Calculated properties

HISS gives the N<sub>O</sub> defect in anatase titanium dioxide (I4<sub>1</sub>/amd, #141) (total magnetization (μB): 0 for q = +7, 1 for q = +6) (remark: it has rearranged away from the named sites; the same atoms are lower as another defect; one charge is never the lowest (negative U); an unsure charge correction; such values missed their lab check) a vertical emission energy for radiative electron capture at charge state +7 of 0.36 eV and a vertical photoionization energy for electron emission from charge state +6 of 4.28 eV.